DFT results

Formula	Space group	Theory	ΔEf [eV/atom]
SrSn2P2	P-3m1	PET-OMat-S (machine-learned potential)	-0.33